| Formula | Space group | System | Functional | Calculated VBM–CBM gap [eV] |
|---|---|---|---|---|
| (010)-oriented monoclinic Ga$_{3}$AlN$_{2}$As$_{2}$ surface | Cm | slab thickness = 3.5 Å | HSE06 | 3.12 |
| (100)-oriented monoclinic SrSnS$_{2}$ surface | P2$_{1}$/m | slab thickness = 8.4 Å | HSE06 | 1.89 |
| (010)-oriented monoclinic MgSn$_{5}$Te$_{6}$ surface | C2/m | slab thickness = 6.6 Å | HSE06 | 0.00 |
| Pb2SnSTe2 | P-3m1 | (11-20) surface, 4.4 Å film | PBEsol | 1.14 |
| In2Al3P4Sb | Cm | (010) surface, 8.2 Å film | HSE06 | 1.88 |
| orthorhombic LaCuP | Cmcm | - | r2SCAN | 0.00 |
| orthorhombic MgGaAlO$_{4}$ | Imma | - | B3PW91 | 6.01 |
| orthorhombic MgScPd$_{5}$Pt | I2$_{1}$2$_{1}$2$_{1}$ | - | HSE06 | 0.00 |